BiSb3P4S4 [P1] was studied in HSE06+D3 (remark: doubtful: the reference from which the result counts may be unsound), where its enthalpy of mixing ΔH_mix from the P1 end members SbPS and BiPS equals -2.414 meV per atom.